rev-vdW-DF2 run on Zn_Si in NbSi2(10-12) (Si termination, depth 0.4 Å) (remark: this method missed its lab check on pure metals) finished: formation energy of substitutional Zn on the Si site (referenced to the elemental solids) = 0.69 eV, segregation energy E_seg with respect to the same type of site at a depth of 4.1 Å (negative if this site is favoured) = -0.44 eV
r2SCAN+rVV10 run on wurtzite ZnO with Ge on 4.17% of the cation sites and compensating vacancies on 4.17% of the cation sites, stress-free, one quasi-random Zn44Ge2O48 cell (remark: not checked against measurements) finished: k_t² = 9.0 %
HISS run on substitutional hafnium (Hf_Ga) with additional hydrogen near the a-Al2O3/a-InGaZnO4 heterointerface, at a depth of 3.8 Å in amorphous InGaZnO4 from interface 1 (remark: one site in one model; one charge is only metastable; the glass itself may hold the carrier; includes a wider rearrangement of the stack; the same calculation in HSE06 missed its lab check) finished: defect level (+2/0) above EV of a-InGaZnO4 = 3.91 eV
rev-vdW-DF2 run on single Au atom adsorbed on a suspended 2H-WS2 monolayer (remark: such values missed their lab check) finished: (+1/0) level relative to the valence band maximum = 0.18 eV, donor ionization energy (+1/0) = 1.69 eV, ε(+1/0) vs. vacuum = -5.75 eV, acceptor ionization energy (0/-1) = 1.62 eV, (0/-1) level's depth below the conduction band minimum = 0.25 eV, ε(0/-1) vs. vacuum = -4.31 eV
DD-r2SCAN run on wurtzite AlN (space group P63mc), interstitial H, net spin 0 μB at charge +1 and 1 μB at charge 0, in a metastable form at charge 0 (remark: one charge is never the lowest (negative U); such values missed their lab check) finished: Franck–Condon shift dFC in charge state +1, from the geometry of charge state 0 = 1.97 eV, dimensionless Huang–Rhys coupling constant S for the defect relaxing in charge state +1 from its charge 0 geometry = 34, effective phonon frequency ħΩ for charge state +1 in the +1/0 configuration coordinate diagram = 55 meV, effective phonon frequency ħΩ for charge state 0 in the +1/0 configuration coordinate diagram = 41 meV, emission FWHM at 0 K for hole capture in charge state 0 = 0.73 eV
rev-vdW-DF2//r2SCAN+rVV10 run on amorphous HfO2 with 6.7 OH per nm², (cyclopentadienyl)tris(dimethylamido)hafnium adsorbed on a full inhibitor layer of bis(dimethylamino)dimethylsilane (bound by SiMe2(NMe2)2 + H* → SiC4H12N* + C2H7N; 1.7 per nm²), less one molecule per cell,, 1.19 nm² cell (remark: not checked against measurements; one patch of a glass that a learned potential made) finished: energy of molecular adsorption, with negative values meaning bound = -1.25 eV
ωB97M-V//ωB97X-D3(BJ) run on gas-phase ion-pair dissociation e⁻ + Si2H4 → Si2H3⁺ + H⁻ + e⁻, parent molecule: disilene (remark: not checked against measurements) finished: thermochemical threshold Eth(0 K) = 9.84 eV
ωB97M-V//ωB97X-D3(BJ) run on splitting of a free OBr2 molecule into neutral BrO and Br fragments (remark: not checked against measurements) finished: BDE at 0 K = 1.23 eV